scalar-relativistic Hartree-Fock gives a free pair of neutral niobium and tellurium atoms (pair energy minus the sum of the isolated-atom energies, lowest state found) (remark: not checked against measurements) an E_int at R = 0.8 Å of 622.1 eV, an E_int at R = 0.9 Å of 393.0 eV, an E_int at R = 1 Å of 259.8 eV, an E_int at R = 1.1 Å of 176.4 eV, an E_int at R = 1.2 Å of 121.3 eV and an E_int at R = 1.3 Å of 83.26 eV.

scalar-relativistic PBE0 gives a free pair of neutral krypton and rhodium atoms (pair energy minus the sum of the isolated-atom energies, lowest state found) (remark: not checked against measurements) an E_int at R = 0.3 Å of 9873.1 eV, an E_int at R = 0.35 Å of 6639.4 eV, an E_int at R = 0.4 Å of 4702.7 eV, an E_int at R = 0.45 Å of 3342.4 eV, an E_int at R = 0.5 Å of 2384.3 eV and an E_int at R = 0.6 Å of 1314.5 eV.

scalar-relativistic CCSD(T) predicts that an isolated pair of neutral Co and Rh atoms (lowest electronic state found, relative to the separate atoms) (remark: not checked against measurements; less sure, as one determinant describes the pair poorly) has an E_int at R = 1.3 Å of 23.30 eV, an E_int at R = 1.4 Å of 13.13 eV, an E_int at R = 1.6 Å of 3.363 eV, an E_int at R = 1.8 Å of -0.790 eV and an E_int at R = 2 Å of -1.954 eV.

scalar-relativistic r²SCAN predicts that a free pair of neutral helium and cadmium atoms (pair energy minus the sum of the isolated-atom energies, lowest state found) (remark: not checked against measurements) has an E_int at R = 0.7 Å of 78.83 eV, an E_int at R = 0.8 Å of 50.74 eV, an E_int at R = 0.9 Å of 33.20 eV, an E_int at R = 1 Å of 21.92 eV, an E_int at R = 1.1 Å of 14.64 eV and an E_int at R = 1.2 Å of 9.926 eV.

scalar-relativistic CCSD(T) gives a free pair of neutral phosphorus and technetium atoms (pair energy minus the sum of the isolated-atom energies, lowest state found) (remark: not checked against measurements) an E_int at R = 1.8 Å of -1.426 eV and an E_int at R = 2 Å of -2.575 eV.

scalar-relativistic ωB97M-V predicts that a free pair of neutral nitrogen and rhodium atoms (pair energy minus the sum of the isolated-atom energies, lowest state found) (remark: not checked against measurements) has an E_int at R = 0.45 Å of 865.3 eV, an E_int at R = 0.5 Å of 643.4 eV, an E_int at R = 0.6 Å of 355.7 eV, an E_int at R = 0.7 Å of 191.9 eV, an E_int at R = 0.8 Å of 103.2 eV and an E_int at R = 0.9 Å of 55.31 eV.

scalar-relativistic MP2 gives a free pair of neutral antimony and rhenium atoms (pair energy minus the sum of the isolated-atom energies, lowest state found) (remark: not checked against measurements; lacks spin-orbit coupling, which matters here) an E_int at R = 1.8 Å of 7.028 eV, an E_int at R = 2 Å of 1.003 eV and an E_int at R = 2.2 Å of -1.296 eV.

scalar-relativistic PBE0 predicts that an isolated pair of neutral Sr and Cs atoms (lowest electronic state found, relative to the separate atoms) (remark: not checked against measurements) has an E_int at R = 0.8 Å of 626.1 eV, an E_int at R = 0.9 Å of 405.3 eV, an E_int at R = 1 Å of 275.4 eV, an E_int at R = 1.1 Å of 192.7 eV, an E_int at R = 1.2 Å of 137.1 eV and an E_int at R = 1.3 Å of 98.42 eV.

scalar-relativistic Hartree-Fock predicts that a free pair of neutral helium and strontium atoms (pair energy minus the sum of the isolated-atom energies, lowest state found) (remark: not checked against measurements) has an E_int at R = 3.5 Å of 0.112 eV and an E_int at R = 3.75 Å of 0.075 eV.

scalar-relativistic Hartree-Fock predicts that an isolated pair of neutral He and F atoms (lowest electronic state found, relative to the separate atoms) (remark: not checked against measurements) has an E_int at R = 2 Å of 0.104 eV and an E_int at R = 2.2 Å of 0.043 eV.

scalar-relativistic MP2 gives an isolated pair of neutral Mg and Ge atoms (lowest electronic state found, relative to the separate atoms) (remark: not checked against measurements) an E_int at R = 1.1 Å of 42.02 eV, an E_int at R = 1.2 Å of 29.05 eV, an E_int at R = 1.3 Å of 20.56 eV, an E_int at R = 1.4 Å of 14.73 eV, an E_int at R = 1.5 Å of 10.53 eV and an E_int at R = 1.6 Å of 7.260 eV.

scalar-relativistic r²SCAN gives a free pair of neutral calcium and tungsten atoms (pair energy minus the sum of the isolated-atom energies, lowest state found) (remark: not checked against measurements) an E_int at R = 0.7 Å of 621.5 eV, an E_int at R = 0.8 Å of 369.7 eV and an E_int at R = 0.9 Å of 225.1 eV.

scalar-relativistic CCSD(T) gives a free pair of neutral titanium and platinum atoms (pair energy minus the sum of the isolated-atom energies, lowest state found) (remark: not checked against measurements) an E_int at R = 0.8 Å of 399.3 eV and an E_int at R = 0.9 Å of 235.4 eV.

scalar-relativistic PBE0 gives an isolated pair of neutral Ir and Bi atoms (lowest electronic state found, relative to the separate atoms) (remark: not checked against measurements) an E_int at R = 0.45 Å of 8278.8 eV, an E_int at R = 0.5 Å of 5759.4 eV, an E_int at R = 0.6 Å of 3027.0 eV, an E_int at R = 0.7 Å of 1709.6 eV, an E_int at R = 0.8 Å of 1007.0 eV and an E_int at R = 0.9 Å of 614.3 eV.

scalar-relativistic PBE0 predicts that a free pair of neutral bromine and molybdenum atoms (pair energy minus the sum of the isolated-atom energies, lowest state found) (remark: not checked against measurements) has an E_int at R = 0.3 Å of 9209.9 eV, an E_int at R = 0.35 Å of 6138.7 eV, an E_int at R = 0.4 Å of 4285.1 eV, an E_int at R = 0.45 Å of 3121.2 eV, an E_int at R = 0.5 Å of 2243.9 eV and an E_int at R = 0.6 Å of 1200.7 eV.

scalar-relativistic r²SCAN predicts that a free pair of neutral oxygen and selenium atoms (pair energy minus the sum of the isolated-atom energies, lowest state found) (remark: not checked against measurements) has an E_int at R = 1 Å of 34.10 eV, an E_int at R = 1.1 Å of 16.27 eV, an E_int at R = 1.2 Å of 5.995 eV, an E_int at R = 1.3 Å of 0.243 eV, an E_int at R = 1.4 Å of -2.816 eV and an E_int at R = 1.5 Å of -4.279 eV.

scalar-relativistic LDA predicts that a free pair of neutral iridium and thallium atoms (pair energy minus the sum of the isolated-atom energies, lowest state found) (remark: not checked against measurements) has an E_int at R = 0.45 Å of 8127.3 eV, an E_int at R = 0.5 Å of 5634.0 eV, an E_int at R = 0.6 Å of 2923.1 eV, an E_int at R = 0.7 Å of 1633.1 eV, an E_int at R = 0.8 Å of 951.8 eV and an E_int at R = 0.9 Å of 573.5 eV.

scalar-relativistic LDA gives a free pair of neutral krypton and osmium atoms (pair energy minus the sum of the isolated-atom energies, lowest state found) (remark: not checked against measurements) an E_int at R = 0.35 Å of 9290.9 eV, an E_int at R = 0.4 Å of 6377.2 eV, an E_int at R = 0.45 Å of 4497.1 eV, an E_int at R = 0.5 Å of 3202.4 eV, an E_int at R = 0.6 Å of 1678.8 eV and an E_int at R = 0.7 Å of 951.1 eV.

scalar-relativistic MP2 gives an isolated pair of neutral Cr and Zr atoms (lowest electronic state found, relative to the separate atoms) (remark: not checked against measurements) an E_int at R = 0.35 Å of 4393.5 eV, an E_int at R = 0.4 Å of 3035.8 eV, an E_int at R = 0.45 Å of 2178.2 eV, an E_int at R = 0.5 Å of 1597.3 eV, an E_int at R = 0.6 Å of 901.5 eV and an E_int at R = 0.7 Å of 524.0 eV.

scalar-relativistic Hartree-Fock gives an isolated pair of neutral Ne and Y atoms (lowest electronic state found, relative to the separate atoms) (remark: not checked against measurements) an E_int at R = 0.5 Å of 822.4 eV, an E_int at R = 0.6 Å of 475.6 eV, an E_int at R = 0.7 Å of 274.8 eV, an E_int at R = 0.8 Å of 165.0 eV, an E_int at R = 0.9 Å of 104.2 eV and an E_int at R = 1 Å of 68.98 eV.

scalar-relativistic MP2 gives a free pair of neutral niobium and platinum atoms (pair energy minus the sum of the isolated-atom energies, lowest state found) (remark: not checked against measurements) an E_int at R = 0.35 Å of 10719.6 eV, an E_int at R = 0.7 Å of 1136.6 eV, an E_int at R = 0.8 Å of 671.3 eV, an E_int at R = 0.9 Å of 399.0 eV and an E_int at R = 1 Å of 240.1 eV.

scalar-relativistic CCSD(T) predicts that a free pair of neutral sodium and molybdenum atoms (pair energy minus the sum of the isolated-atom energies, lowest state found) (remark: not checked against measurements) has an E_int at R = 0.6 Å of 514.1 eV, an E_int at R = 0.7 Å of 299.3 eV, an E_int at R = 0.8 Å of 187.3 eV, an E_int at R = 0.9 Å of 124.5 eV, an E_int at R = 1 Å of 84.57 eV and an E_int at R = 1.1 Å of 57.62 eV.

scalar-relativistic LDA predicts that a free pair of neutral technetium and hafnium atoms (pair energy minus the sum of the isolated-atom energies, lowest state found) (remark: not checked against measurements; lacks spin-orbit coupling, which matters here) has an E_int at R = 1.1 Å of 118.6 eV, an E_int at R = 1.2 Å of 68.38 eV, an E_int at R = 1.3 Å of 37.70 eV, an E_int at R = 1.4 Å of 18.87 eV, an E_int at R = 1.5 Å of 7.450 eV and an E_int at R = 1.6 Å of 0.745 eV.

scalar-relativistic LDA predicts that an isolated pair of neutral He and Ru atoms (lowest electronic state found, relative to the separate atoms) (remark: not checked against measurements) has an E_int at R = 0.7 Å of 65.88 eV, an E_int at R = 0.8 Å of 39.17 eV, an E_int at R = 0.9 Å of 23.41 eV, an E_int at R = 1 Å of 13.81 eV, an E_int at R = 1.1 Å of 7.941 eV and an E_int at R = 1.2 Å of 4.406 eV.